First-principles data

formula  case  theory  remark  minimum nonbonded B(ads)···F(surf) distance [Å]  largest B-Cl bond length change, adsorbed minus free molecule [Å]
BCl3 adsorbed on Si(100)-(2×1), with one F on each dimer atom  coverage 0.85 per nm², intact  r2SCAN+rVV10  at best metastable, as a reacted form is lower in r2SCAN+rVV10  2.74  0.009